Simulation summary

We ran DFT-LDA on K2RuCl3Br3 (No. 160) and found that its density of electronic states g(E) within roughly 0.2 eV on either side of the Fermi level is 0.630 states/eV per atom, its spin polarization near EF is -98.95 % and its largest local magnetic moment (spin contribution) is 1.367 μB.
When GaAlAsSb (No. 156) (-1% (0001) biaxial strain) is calculated with HSE06@PBE, the theoretical band-gap energy is 0.97 eV.
When MgBe2P2 (P-3m1) is calculated with HSE06@PBE, the theoretical band-gap energy is 1.27 eV.
When Li2Sn2C3 (No. 160) is calculated with DFT (PBEsol), the a-axis lattice constant is 3.493 Å, the lattice parameter c is 27.56 Å, the calculated density is 4.915 g cm⁻³, the mean nearest-neighbour distance is 2.160 Å, the shortest Sn–X distance (X in the first shell) is 2.118 Å and the largest Sn–ligand distance in the first coordination shell is 2.213 Å.
We ran DFT (PBE) on CaFe4Al8 (No. 42) and found that its net spin moment is 0.00 Bohr magnetons per atom.
We ran DFT (PBEsol) on ordered Hf0.5Ti0.5Ge (No. 38) (+3% (001) biaxial strain) (remark: doubtful) and found that its average vF is 3.580 10⁵ m/s.
When InAlPAs (P3m1) (-2.4% biaxial strain in the (0001) plane) is calculated with DFT (PBE) (remark: without LO-TO splitting), the maximum zone-center phonon frequency (no LO-TO splitting) is 391 cm⁻¹.
We ran DFT (PBEsol) on TaWC (P3m1) and found that its density of electronic states g(E) within roughly 0.2 eV on either side of the Fermi level is 0.335 states/eV per atom and its average vF is 6.575 10⁵ m/s.
We ran EAM (force field) on Fe3CoNi8 (No. 10) (+1.5% uniaxial deformation along [001]) and found that its mean atomic volume is 11.2 Å³ per atom.
We ran DFT (PBEsol) on Nb5N6 (No. 193) and found that its heat of formation is -1.33 eV per atom.
When Ga3Li (Pm-3m) is calculated with PET-OMAD-S (machine-learned potential), the mean atomic volume is 15.9 Å³ per atom.
When NbMoCN (P3m1) (-2.4% biaxial strain in the (0001) plane) is calculated with WC, the density of electronic states g(E) within roughly 0.2 eV on either side of the Fermi level is 0.249 states/eV per atom.